Computed values

According to BEEF-vdW, with its ensemble's spread, IrO$_{2}$ in No. 136 has an energy of formation of -0.77 eV/atom. As measured, it has a formation enthalpy of -242.7 kJ/mol, or -0.8385 eV/atom (298.15 K).